First-principles data

OH adsorbed on Al-terminated Ni2Al3(10-11) / rev-vdW-DF2 / shortest bond from adsorbate O to surface Al 1.94 Å / O-H bond length within the adsorbate 0.98 Å
CH3OH adsorbed on Al-terminated NiAl(100) / rev-vdW-DF2 / shortest bond from adsorbate O to surface Al 1.96 Å / C-H bond length within the adsorbate 1.10 Å / C-O bond length within the adsorbate 1.46 Å / O-H bond length within the adsorbate 1.00 Å